| formula | space group | system | method | cell volume per atom [Å³ per atom] |
|---|---|---|---|---|
| PbHgBaSe3 | P-6 | P = 4 GPa | GGA-PBE | 30.6 |
| GaBP2 | P-4m2 | - | PBEsol+D3(BJ) | 15.4 |
| Sc2InGaO6 | P-3m1 | +3% uniaxial strain along [11-20] | GGA-PBE | 12.7 |
| Si2GeO6 | C222 | P = 10 GPa | GGA-PBEsol | 13.5 |